Computed values

LDA+SOC gives a sheet of MoSeTe [P63mc] (2 layers) (remark: doubtful) an electron affinity of 3.77 eV.

vdW-DF-C09 gives a 2D sheet of Ga3SSe2 [Cm] (1-layer slab) (remark: doubtful) an electron affinity of 3.75 eV.

DFT-PBE gives the (100) face of Al2BiLaO6 [I-42m] (5.4 Å thick layer) an electron affinity of 1.73 eV.

PBE+D3(BJ) gives the (11-20) surface of Al3P2As [P3m1] (5.9 Å film) an electron affinity of 5.14 eV.

DFT (LDA) predicts that the (110) face of N2ScY [P4/mmm] (11.8 Å thick layer) has an electron affinity of 3.52 eV.

In the lab, ClNa (rock salt, Fm-3m) shows an electron affinity of 0.5 eV (single crystal, from lowering of Na work function at Na colloids in ClNa, photoconductivity versus photoemission threshold). PBE+D4 predicts that the (110) face of ClNa (21.8 Å thick layer) has an electron affinity of 1.90 eV.

DFT (LDA) predicts that a 2D sheet of CdI2-type HfS2 (4 layers thick) has an electron affinity of 5.51 eV.

DFT (LDA) gives the (100) surface of Zn5S3SeTe [Imm2] (7.9 Å film) an electron affinity of 3.77 eV.